Simulation summary

1. VS (vanadium sulfide) (P63mc, hexagonal): r2SCAN (remark: doubtful) energy relative to the Pnma phase 149.5 meV per atom
2. ZrPdSi (zirconium palladium silicide) (P63mc, hexagonal): HSE06 (remark: doubtful: it includes the strain energy of another functional's geometry) energy relative to the Pnma phase 133.2 meV per atom